DFT results

compound & theory & remark & vacuum work function [eV] \\
\hline
W(110) with Pb in a quarter of its top layer & GGA-PBEsol & the added element's arrangement is assumed & 4.27 \\
Zr-doped Co(0001) with 0.25 ML Zr substituted in the surface layer & r²SCAN+rVV10 & the added element's arrangement is assumed & 3.14 \\